DFT results

compound	case	method	remark	result
amorphous In-Zn oxide (In:Zn = 5:1)	O atom (bonded to 3 In; 2.77 Å from the defect) at an O vacancy (charge +2; the missing O was bonded to 3 In; nearest metals In at 2.0 Å, In at 2.3 Å, In at 2.7 Å, In at 3.2 Å and In at 3.3 Å)	r2SCAN	such values missed their lab check; a learned potential made the glass	¹⁷O quadrupolar coupling constant C_Q 4.07 MHz; asymmetry parameter η of the electric field gradient tensor 0.53
α-AlF3(01-12) with a single AlF3 ad-unit	reaction Al(NMe2)* + 2 F* → AlF2(NMe2)(g) at the added Al atom (originally bonded to 5 F), A = 1.92 nm² per surface cell	ωB97M-V//r2SCAN+rVV10	not checked against measurements	energy to desorb the etch product 3.91 eV
isolated neutral Ne–P diatomic system	different orbitals for different spins, lowest state found	scalar-relativistic r2SCAN	-	⟨S²⟩ at 0.8 Å 0.76; ⟨S²⟩ at 0.9 Å 0.76; ⟨S²⟩ at 1 Å 0.76; ⟨S²⟩ at 1.1 Å 0.76; ⟨S²⟩ at 1.2 Å 0.76; ⟨S²⟩ at 1.3 Å 0.76
β-Si3N4(0001) surface terminated with 6.0 NH2 and 6.0 NH per nm²	band of the antisymmetric N-H stretch of NH2 bonded to Si (2 modes per cell) at the reacting site after the step N-MoF5* + NH3 → N-MoF4(NH2)* + HF (earlier: MoF6 binds at N-H and loses F as HF; one surface proton had also moved), A_cell = 1.5 nm²	PBEsol	the product may have lower forms	mean bond distance of the stretching bonds 1.022 Å
alpha-quartz SiO2	oxygen–germanium complex (O_i–Ge_Si), charge -2, atom: Si with 5 O at 1.67 to 1.78 Å, 1.6 Å from the defect	r2SCAN	-	ground-state Bader charge of Si 3.24 e; change in Si Bader charge relative to the perfect crystal -0.02 e
aqueous equilibrium [CoCl5(H2O)]²⁻ ⇌ [CoCl5(OH)]³⁻ + H⁺	-	LC-ωPBE-D3(BJ)/SMD//B3LYP-D4 with no outer waters and a literature proton hydration energy	the same calculation in ωB97M-V/SMD missed its lab check; the method's mean absolute error on like measurements is 4.1 log units; a closed shell was kept, though an open one is lower; a species may have a lower form	−log₁₀ K_a (T = 25 °C) 19.9
TiSi2(001) (Strukturbericht C54, clean surface)	N atom (bonded to C and N, and to Ti of the surface) of intact adsorbed benzotriazole, 0.64 nm⁻² coverage	RPBE ΔSCF on r2SCAN+rVV10 geometries	its lab check passed, but had no case like this; the thin slab distorts; the surface is metastable, as it has a lower form	binding energy E_b of the nitrogen 1s level with respect to the Fermi energy after calibration to one experimental line 399.02 eV
an isolated pair of neutral Ga and Hg atoms	lowest electronic state found, relative to the separate atoms	scalar-relativistic LDA	not checked against measurements	interatomic potential at 0.8 Å 520.9 eV; interatomic potential at 0.9 Å 322.6 eV; interatomic potential at 1 Å 204.1 eV; interatomic potential at 1.1 Å 128.8 eV; interatomic potential at 1.2 Å 81.66 eV; interatomic potential at 1.3 Å 51.79 eV
reaction 12 Al(CH3)2Cl(g) + ScBr3(g) → Al3Sc(s) + 6 Al(CH3)Cl2(g) + 3 AlBr(g) + 18 CH3(g)	-	ωB97M(2) with measured sublimation enthalpies and rev-vdW-DF2's formation energy of the solid	the same calculation in ωB97M-V missed its lab check	reaction enthalpy ΔH at T = 298 K 36.17 eV
diamond (carbon)	substitutional manganese impurity, defect charge +1, spin moment 2 μB, concentration 1·10²⁰ cm⁻³, neglecting scattering by free electrons and holes	r2SCAN + T-matrix and Boltzmann transport	this method missed its lab check on dopants that give free carriers; leaves out scattering by the defect's spin or reorientation	avg. phonon-defect scattering rate (ΔM only, f = 4 THz) 0.68 ns⁻¹; avg. phonon-defect scattering rate (ΔM only, f = 6 THz) 5.0 ns⁻¹; avg. phonon-defect scattering rate (ΔM only, f = 8 THz) 31 ns⁻¹; avg. phonon-defect scattering rate (ΔM only, f = 12 THz) 370 ns⁻¹; avg. phonon-defect scattering rate (ΔM only, f = 16 THz) 92 ns⁻¹; avg. phonon-defect scattering rate (ΔM only, f = 24 THz) 74 ns⁻¹
polar orthorhombic (Pca21) HfO2 with Gd on 12.5% of the cation sites and compensating vacancies on 3.12% of the O sites	(111) film at -2% biaxial strain, one quasi-random Hf28Gd4O62 cell	LDA	not checked against measurements	one third of the trace of the static dielectric tensor at fixed strain 21.2; clamped out-of-plane dielectric constant of the film (static) 22.2; tr(ε_∞)/3 5.04; static dielectric constant along the long a axis at fixed strain 19.0; κ along b (static, fixed strain) 22.2; clamped static relative permittivity along the polar axis c 22.4
gas-phase reaction GeH2(SMe2) → GeH2 + Me2S	-	a collision-limit estimate on ωB97M(2)//PBE0-D3(BJ)	not checked against measurements	upper limit of log10 k∞ (k∞ in s⁻¹) at 200 °C 6.3; upper limit of log10 k∞ (k∞ in s⁻¹) at 300 °C 8.1; upper limit of log10 k∞ (k∞ in s⁻¹) at 400 °C 9.4
isolated neutral N–Na diatomic system	state: lowest found, energy reference: free atoms	scalar-relativistic LDA	not checked against measurements	interatomic potential at 0.07 Å 10032.0 eV; interatomic potential at 0.1 Å 5964.9 eV; interatomic potential at 0.125 Å 4182.4 eV; interatomic potential at 0.15 Å 3076.0 eV; interatomic potential at 0.2 Å 1854.2 eV; interatomic potential at 0.25 Å 1223.6 eV
Si2N2O layer on Si(001)	Si dangling bond (backed by three Si, a centre of the Pb family) near the interface, 0.8 Å into the Si from interface 1, total charge 0, reaction: Si• + H2O → Si-OH + H	RPBE	one path at one site in one model; the bonds that change differ from those named; the released atom ends up bonded, not free; not checked against measurements	transition-state energy relative to the isolated neutral dangling bond and gas-phase H2O 1.72 eV
GeBr2 + F⁻ channel of DEA to gaseous GeFBr2	-	B2GP-PLYP-D3(BJ)//ωB97X-D3(BJ)	not checked against measurements	thermochemical onset at 0 K -0.10 eV
isolated neutral O–Ni diatomic system	state: lowest found, energy reference: free atoms	scalar-relativistic LDA	not checked against measurements	interatomic potential at 0.4 Å 877.1 eV; interatomic potential at 0.45 Å 605.7 eV; interatomic potential at 0.5 Å 423.7 eV; interatomic potential at 0.6 Å 217.7 eV; interatomic potential at 0.7 Å 118.8 eV; interatomic potential at 0.8 Å 66.94 eV